Computed values

| compound | system | functional | remark | result |
|---|---|---|---|---|
| amorphous SiO₂ surface with an OH density of 4.1 nm⁻² | reaction MoOF4 → MoOF3* + F* (opening one of the surface's Si-O bonds), 1.45 nm² periodic slab model | r²SCAN+rVV10 | one patch of a glass that a learned potential made; the slab has a lower form | d_TS(Mo–O) of the bond formed in the reaction 2.24 Å; d_TS(F–Si) of the bond formed in the reaction 1.94 Å; d_TS(Mo–F) of the bond cleaved in the reaction 1.99 Å; d_TS(O–Si) of the bond cleaved in the reaction 1.78 Å; lower bound on the imaginary frequency along the reaction coordinate at the transition state 58 1/cm |
| clean alpha-Al₂O₃ (0001) | reaction MoCl5 → MoCl4* + Cl* (dissociative adsorption), 1.37 nm² simulation cell | r²SCAN+rVV10 | the saddle covers only part of the step | transition-state interatomic distance of the Mo–O bond made in the reaction 1.78 Å; transition-state interatomic distance of the Cl–Al bond made in the reaction 2.99 Å; TS bond length of the Mo–Cl bond that is cleaved 2.39 Å; ν_i(TS), lower bound 57 1/cm |
| bare Mo(110) | reaction MoO2Cl2 → MoOCl2* + O* (dissociative adsorption), 1.12 nm² cell | r²SCAN+rVV10 | other bonds change too | TS bond length of the Mo–O bond that is cleaved 2.03 Å; ν_i(TS), lower bound 20 1/cm |